Simulation summary

When Sr3Sc2O6 (I4/mmm) is calculated with r2SCAN, the bulk modulus is 113 GPa.
When Cd15Be8ZrO24 (P1) is calculated with r2SCAN, the bulk modulus is 133 GPa.